First-principles data

When P on Zn's site in wurtzite ZnO [P63mc] (charge +3, no free-carrier scattering, 1e20 defects/cm³) is calculated with r²SCAN + T-matrix and Boltzmann transport (remark: this method missed its lab check on dopants that give free carriers; the defect's scattering is probably a little low), the lattice thermal conductivity at 300 K (perpendicular to c) is 22.5 W/(m K) and the lattice thermal conductivity at 300 K (along c) is 24.3 W/(m K).
We ran HSE06 hybrid DFT on lanthanum on the silicon site in zinc blende SiC (charge-neutral, 1 unpaired spin) (remark: from a small supercell, whose images affect the defect strongly) and found that its distance from La to C (the nearest C) is 2.27 Å, its stretching force constant between La and C (the nearest C) is 8.8 eV/Å², its distance from La to C (the 2nd to 4th nearest C) is 2.28 Å and its stretching force constant between La and C (the 2nd to 4th nearest C) is 10.8 eV/Å².
We ran r²SCAN+rVV10 on polar orthorhombic (Pca21) ZrO2 with Dy on 6.25% of the cation sites and compensating vacancies on 1.56% of the O sites (σ = 0, Zr30Dy2O63 SQS (one configuration), lowest path found for P reversal of 32 f.u., no constraint on the path) (remark: not checked against measurements) and found that its switching barrier is 28.1 meV per formula unit.
We ran r²SCAN+rVV10 on polar orthorhombic (Pca21) HfO2 with Al on 6.25% of the cation sites, Si on 3.12% of the cation sites and compensating vacancies on 1.56% of the O sites (stress-free, one quasi-random Hf29Al2SiO63 cell) and found that its mean Bader charge of Al is 2.59 e, its mean Bader charge of Hf is 2.73 e, its mean Bader charge of Si is 3.32 e and its mean Bader charge of O is -1.39 e.
When an O atom (bonded to 4 Ga at 1.90 to 2.11 Å) in amorphous Ga2O3 (non-defective cell, melt-quench realization 1) is calculated with LAK on r²SCAN geometries (remark: such values missed their lab check; a learned potential made the glass), the quadrupole coupling C_Q of ¹⁷O is 1.71 MHz.
When the mean spectrum of 8 random O atoms in amorphous InGaZnO4 (cooled at 3 K/ps) (defect-free, quenched sample 1, 1 eV broadening, energy scale calibrated to ZnO's measured peak) is calculated with LAK with a full core hole on r²SCAN geometries (remark: not checked against measurements; a learned potential made the glass), the peak cross-section of the O K-edge absorption (the only peak) is 0.96 Mb.
When the reaction Rh(Me-amd)(CO)2* → Rh(Me-amd)(CO)* + CO* on Si-terminated MnP-type RhSi(011) (axes b < a < c) (Me-amd: N,N'-dimethylacetamidinate) is calculated with rev-vdW-DF2 (remark: this method puts whole depositions too far uphill), the reaction energy (each species adsorbed separately) is -0.14 eV.
When an Al atom (bonded to 2 H and N, and to O of the surface) of intact adsorbed AlH3(NMe3) on Ru(0001)-p(2×2)-O (θ = 1/4, hcp sites) (surface coverage 0.99 nm⁻²) is calculated with r²SCAN ΔSCF on r²SCAN+rVV10 geometries (remark: its lab check passed, but had no case like this; its calibration, in a metal, may not carry over; at best metastable, as a reacted form is lower), the core-level Al 2p3/2 binding energy (from the Fermi level, calibrated to one measured line) is 72.93 eV.
When dissociative ionization of gaseous SnCl(OH)2 by electron impact to give SnCl(OH) + OH⁺ + 2 e⁻ is calculated with CCSD(T)//ωB97X-D3(BJ) (remark: not checked against measurements), the thermochemical threshold energy at 0 K is 14.68 eV.
We ran r2SCAN meta-GGA on H interstitial in 5:1:6 (In:Ga:Zn) amorphous In-Ga-Zn oxide (q = -1, d(H–Zn) = 1.64 Å, d(H–In) = 2.02 Å, d_min(H···O) = 2.71 Å) (remark: a learned potential made the glass; this method's wavenumbers just missed their lab check) and found that its highest harmonic wavenumber of H is 1490 cm-1 and its Bader charge of H is -0.43 e.
When the reaction O-H* + SiCl4 → O-SiCl3* + HCl on amorphous Al2O3 with 7.2 OH per nm² (1.11 nm² cell, gas at 10 Pa) is calculated with transition-state theory on r²SCAN+rVV10 (remark: this method missed its lab check on sticking probabilities; a higher saddle may lie on the way; includes a surface proton's move; one patch of a glass that a learned potential made; other bonds change too; the slab has a lower form), the log10 of the net rate per site in s⁻¹, ignoring competing reactions (150 °C) is 4.3, the log10 of the net rate per site in s⁻¹, ignoring competing reactions (250 °C) is 4.2, the log10 of the net rate per site in s⁻¹, ignoring competing reactions (350 °C) is 4.1 and the log10 of the net rate per site in s⁻¹, ignoring competing reactions (450 °C) is 3.8.
When Mo_ad on free-standing ML 2H-MoS2 is calculated with rev-vdW-DF2 (remark: the same atoms are lower as another defect; not checked against measurements), the formation energy when neutral (from bcc Mo) is 5.03 eV, the formation energy when neutral (Mo-rich) is 5.03 eV and the formation energy when neutral (S-rich) is 7.70 eV.
When nitrogen on the oxygen site in monoclinic HfO2 [P21/c] (O site surrounded by 3 Hf atoms averaging 2.08 Å away, m_tot(q = +4) = 1 μB, m_tot(q = +3) = 0 μB, q = +4 not in its ground-state configuration) is calculated with DD-r²SCAN (remark: it has rearranged away from the named sites; one charge is never the lowest (negative U); the host also self-traps holes; from an extrapolated curve; such barriers missed their lab check, and real ones can be far lower), the classical capture barrier from the configuration-coordinate curves (hole capture at charge +3) is 0.01 eV.
When the F-loss channel forming PtOF⁻ in DEA to gaseous PtOF2 is calculated with B2GP-PLYP-D3(BJ)//ωB97X-D3(BJ) (remark: not checked against measurements), the thermochemical threshold energy at 0 K is -1.17 eV.
When the etch step H2O2(g) → H2O (near the surface, with no covalent bond to it) + O (on the site's own Ge and its neighbour Si), with the surface's Ge-Si (the named bond) parted (the first reaction of H2O2 near the Ge-Si dimer bond of (*Si)2(*SiH)GeH) on Si0.5Ge0.5(100)(2×1) with one H per dimer atom (Si site, starting bonds (Å): H 1.49, Ge 2.38, Ge 2.39, Ge 2.44, cell 1.22 nm²) is calculated with transition-state theory on HSE06-D3(BJ)//r²SCAN+rVV10 with a ωB97M-V cluster correction (remark: r2SCAN+rVV10 missed its lab check on barriers; another bond may react more easily; one random arrangement of the alloy), the log10 of the rate of crossing the barrier in s⁻¹ (from the gas at 1 Torr, per free site, 25 °C) is -16.1, the log10 of the rate of crossing the barrier in s⁻¹ (from the gas at 1 Torr, per free site, 250 °C) is -8.1, the log10 of the rate of crossing the barrier in s⁻¹ (from the gas at 1 Torr, per free site, 600 °C) is -3.7, the log10 of the rate constant of crossing the barrier in s⁻¹ (from the adsorbed state, 25 °C) is -9.7 and the log10 of the rate constant of crossing the barrier in s⁻¹ (from the adsorbed state, 250 °C) is -0.4.
When the B–Cd pair (neutral atoms, isolated) (lowest-lying state found, central collision (b = 0), energy in the centre-of-mass frame) is calculated with scalar-relativistic MP2 (remark: not checked against measurements), the distance of closest approach (at 1000 eV) is 0.3917 Å and the distance of closest approach (at 3000 eV) is 0.2491 Å.
We ran r²SCAN-D4//ωB97X-D3(BJ) on the gas-phase dissociative electron attachment e⁻ + SiCp → Si⁻ + Cp (remark: not checked against measurements) and found that its thermochemical threshold energy at 0 K is 1.53 eV.
When interstitial silicon in β-Si3N4 (spin state with total moment 0 μB for defect charge +2 and 1 μB for defect charge +1) is calculated with HISS (remark: this method missed its lab check), the transition level above valence band (+2/+1) is 2.66 eV and the transition level below conduction band (+2/+1) is 3.96 eV.
When the reaction O-H* + SiH2(NEt2)2 → O-SiH2(NEt2)* + HNEt2 (SiH2(NEt2)2 = bis(diethylamino)silane) on methylated amorphous SiO2 with 2.8 Si-CH3/nm² and 1.4 OH/nm² (model of SiOCH) (cell footprint 1.45 nm², gas pressure set to 10 Pa) is calculated with transition-state theory on rev-vdW-DF2//r²SCAN+rVV10 (remark: this method missed its lab check on sticking probabilities; a higher saddle may lie on the way; one patch of a glass that a learned potential made; the slab may have a lower form), the Arrhenius activation energy of the reaction from the adsorbed state (250 °C) is 0.45 eV, the log10 of the rate constant of the reaction from the adsorbed state in s⁻¹ (250 °C) is 7.7, the log10 of the reverse rate constant in s⁻¹ (250 °C) is 8.3 and the log10 of the reaction probability per collision (250 °C) is -3.5.
When HfI4 adsorbed on a full inhibitor layer of acetic acid (bound by AcOH → C2H3O2* + ½ H2; 6.7 per nm²), less one molecule per cell, on bare Cu(111) (1.48 nm² cell) is calculated with r²SCAN+rVV10 (remark: not checked against measurements), the molecular adsorption energy (negative if bound) is -0.73 eV.
When vacancy-compensated Ba-doped Hf0.5Zr0.5O2 (monoclinic, P21/c) with 3.12% Ba on cation sites and 1.56% vacancies on O sites (polar-phase (111) in-plane lattice, ε_∥ = 0%, this phase in its lowest-energy epitaxial orientation, single quasirandom Zr16Hf15BaO63 supercell) is calculated with r2SCAN meta-GGA (remark: not checked against measurements), the mean optical permittivity is 4.67.
We ran transition-state theory on PBE0-D3(BJ) on r²SCAN+rVV10 geometries on one NH3 molecule in Si36N22C28H54 model of a-SiCN:H at 39 at% H (remark: not checked against measurements; the glass is a bond-switching model; uncertain by an order of magnitude or more; a real film may be far more permeable; in some cells a lower path may be missing) and found that its log10 of the permeability in mol/(m s Pa) (dilute gas, 200 °C, median over 5 cells) is -17.9 and its log10 of the permeability in mol/(m s Pa) (dilute gas, 400 °C, median over 5 cells) is -17.1.
When an O atom (neighbours Zn at 1.95 Å (which has 5 O), In at 2.04 Å (5 O), In at 2.12 Å (6 O); 2.78 Å from the defect) at an O vacancy (charge 0; the missing O was bonded to 4 In; nearest metals In at 2.2 Å, In at 2.2 Å, In at 2.4 Å, In at 2.4 Å and In at 3.1 Å) in amorphous In-Ga-Zn oxide (In:Ga:Zn = 4:2:3) (1 eV broadening, energy scale calibrated to ZnO's measured peak) is calculated with LAK with a full core hole on r²SCAN geometries (remark: such values missed their lab check; a learned potential made the glass), the onset of the O K-edge absorption (where the cross-section reaches 0.25 Mb) is 530.77 eV, the centroid of the O K-edge absorption (over 528 to 548 eV) is 538.47 eV, the peak energy of the O K-edge absorption (1st of 4 peaks) is 533.4 eV, the peak energy of the O K-edge absorption (2nd of 4 peaks) is 536.0 eV, the peak energy of the O K-edge absorption (3rd of 4 peaks) is 539.0 eV and the peak energy of the O K-edge absorption (4th of 4 peaks) is 543.3 eV.
We ran r²SCAN+rVV10 on one H2 molecule in hydrogenated amorphous carbon (a-C:H) with 36% H (modelled as C96H54) (at one cell's lowest site, centred 2.8 Å from the nearest atom of the undisturbed glass, closest contact H to H 2.56 Å, at rest) (remark: the glass is a bond-switching model) and found that its harmonic wavenumber of the guest with the glass held still (highest mode) is 4340 cm-1, its harmonic wavenumber of the guest with the glass held still (2nd highest mode) is 160 cm-1 and its harmonic wavenumber of the guest with the glass held still (3rd highest mode) is 150 cm-1.